First-principles data

am-InGaZnO4, O atom (of a hydroxyl; neighbours Ga at 1.98 Å (which has 5 O), In at 2.20 Å (6 O), Zn at 2.30 Å (5 O); H at 0.969 Å; 0.97 Å from the defect) at interstitial H (charge +1; as a hydroxyl; nearest metals Zn at 2.5 Å, Ga at 2.5 Å, In at 2.6 Å, Zn at 2.6 Å and In at 2.9 Å) / HSE06 ΔSCF on r²SCAN geometries (remark: a learned potential made the glass; includes a lasting rearrangement of the glass; without the cell's charged background, about 0.2 eV higher per unit of positive charge) / O 1s XPS binding energy shift vs. the mean over O atoms in the defect-free film: 1.68 eV